First-principles data

We ran r²SCAN on an O atom (bonded to 2 In and 1 Ga; 1.91 Å from the defect) at interstitial H (charge -1; as a hydroxyl; nearest metals Zn at 2.4 Å, In at 2.6 Å, In at 2.6 Å, In at 2.9 Å and Zn at 3.2 Å) in amorphous InGaZnO4 of low density (4.75 g/cm³) (remark: not checked against measurements; a learned potential made the glass; it may ionize in a larger cell; metals trap two of the electrons, and in HSE06 such forms are almost never as stable as charge +1; without the cell's charged background, about 0.2 eV higher per unit of positive charge; with the core hole its sign may differ) and found that its initial-state O 1s core-level binding energy shift relative to the O average in the defect-free film is -0.31 eV and its O 1s binding energy shift in the initial-state approximation, relative to the same atom without the defect is -0.42 eV.